At the DFT-r2SCAN level, kotulskite (PdTe) shows a softest optical mode frequency at q = 0 (negative if unstable) of 71.88 cm-1.
According to DFT-HSE06, LaNiPdAs2 (lanthanum nickel palladium arsenide) (I-4m2, #119) has a softest optical mode frequency at q = 0 (negative if unstable) of 45.55 cm-1.
According to PET-MAD-S 1.6 (machine-learned potential), La2RhCuC (lanthanum rhodium copper carbide) (P4/mmm, #123) has a softest optical mode frequency at q = 0 (negative if unstable) of 22.35 cm-1.
According to BEEF-vdW, SrYPt2Zn2 intermetallic (P-3m1, #164) has a softest optical mode frequency at q = 0 (negative if unstable) of 57.41 cm-1.
At the HSE06+D3(BJ) level, AgYTe2 (silver yttrium telluride) (R3m, #160) shows a softest optical mode frequency at q = 0 (negative if unstable) of 26.20 cm-1.
According to rVV10, AlGeTe3 (P-31m, #162) has a softest optical mode frequency at q = 0 (negative if unstable) of 52.40 cm-1.
At the DFT-HSE06 level, NiPd5 intermetallic (P-62m, #189) shows a softest optical mode frequency at q = 0 (negative if unstable) of -255.4 cm-1.
According to EAM (force field), AuPd intermetallic (I4_1/amd, #141) has a softest optical mode frequency at q = 0 (negative if unstable) of 97.14 cm-1.
At the PET-OMat-S+D3(BJ) (machine-learned potential) level, Cs2AgAuTe2 (cesium silver gold telluride) (P-6m2, #187) (uniaxial [0001] strain of +1%, laterally clamped) shows a softest optical mode frequency at q = 0 (negative if unstable) of 30.56 cm-1.
According to DFT (LDA), WMoPt2 (P4/mmm) (on the lattice of WMoRh2) has a softest optical mode frequency at q = 0 (negative if unstable) of 112.4 cm-1.
At the PET-OMat-S (machine-learned potential) level, MgPt4AgSb (magnesium platinum silver antimonide) (P4/mmm, #123) shows a softest optical mode frequency at q = 0 (negative if unstable) of 62.88 cm-1.
According to DFT-PBEsol, Al3PSb2 (I-4m2, #119) (at 1.5 GPa) has a softest optical mode frequency at q = 0 (negative if unstable) of 54.75 cm-1, an orientation-averaged phonon thermal conductivity at room temperature of 21.35 W/m-K, a basal-plane (⊥ c) lattice thermal conductivity at room temperature of 23.95 W/m-K and a lattice thermal conductivity (κxx + κyy + κzz)/3 at room temperature with one isotope per element of 21.59 W/m-K.
At the DFT-HSE06 level, ordered Mg0.25Hg0.25Zn0.25Cd0.25Te (Cm, #8) shows a softest optical mode frequency at q = 0 (negative if unstable) of 27.65 cm-1.
According to PET-OMAD-S (machine-learned potential), SrHg2In2 intermetallic (I4/mmm, #139) has a softest optical mode frequency at q = 0 (negative if unstable) of 29.70 cm-1.
At the HSE06+D3(BJ) level, 1T-ZrTe2 (ε_[1-100] = +4.5%, uniaxial) shows a softest optical mode frequency at q = 0 (negative if unstable) of 108.5 cm-1.
According to SG4, alpha-VIr (Cmmm, #65) (ε_[100] = -0.5%, uniaxial) has a softest optical mode frequency at q = 0 (negative if unstable) of 123.9 cm-1.
According to DFT-HSE06, Mg6HgS6Se (R3m, #160) has a softest optical mode frequency at q = 0 (negative if unstable) of 24.96 cm-1.
According to r2SCAN+D3(BJ), NbPt2S3Se3 (Cm, #8) has a softest optical mode frequency at q = 0 (negative if unstable) of 66.26 cm-1.
According to r2SCAN+D3(BJ), AgAlO2 (P63/mmc) (+1.5% biaxial strain in the (11-20) plane) has a softest optical mode frequency at q = 0 (negative if unstable) of 53.25 cm-1, an average ε∞ of 5.358 and an orientationally averaged refractive index in the long-wavelength limit of 2.315.
According to PET-MAD-S 1.6 (machine-learned potential), Bi2O2S (Pnnm) (+0.5% uniaxial strain along [001]) has a softest optical mode frequency at q = 0 (negative if unstable) of 14.85 cm-1.
According to DFT-PBEsol, InPS3 (Immm, #71) has a softest optical mode frequency at q = 0 (negative if unstable) of 19.55 cm-1, an average ε∞ of 8.417 and an orientationally averaged refractive index in the long-wavelength limit of 2.901.
According to DFT-PBEsol, Lu2Hf2O5Se2 (I4/mmm, #139) (in the unit cell of La2Hf2O5Se2) has a softest optical mode frequency at q = 0 (negative if unstable) of 40.18 cm-1, an average ε∞ of 5.841, an orientationally averaged refractive index in the long-wavelength limit of 2.417 and a birefringence (ne − no) of -0.104.
According to DFT-r2SCAN, ordered Mg0.25Cd0.75Te (C2/m, #12) (remark: doubtful: the cells may differ in a second way, such as a distortion that only some of them made, so their differences needn't come from the stated change) has a softest optical mode frequency at q = 0 (negative if unstable) of 26.10 cm-1.
At the DFT-PBEsol level, ordered Sc0.25Ga0.25Al0.5N (P-42m, #111) shows a softest optical mode frequency at q = 0 (negative if unstable) of 206.7 cm-1, an average ε∞ of 5.705, an orientation-averaged phonon thermal conductivity at room temperature of 63.40 W/m-K, a basal-plane (⊥ c) lattice thermal conductivity at room temperature of 64.44 W/m-K, a κL,c(300 K) of 61.32 W/m-K and a lattice thermal conductivity (κxx + κyy + κzz)/3 at room temperature with one isotope per element of 64.90 W/m-K.